First-principles data

According to PBE, Ta5NbC6 in Pmmm ((001) biaxial strain, ε = -1.5%) has a N(E) within ~0.4 eV of E_F of 0.304 states/eV per atom, an energy relative to the unstrained structure of 11.33 meV/atom and an avg. in-plane stress (+ = tension) of -10.96 GPa.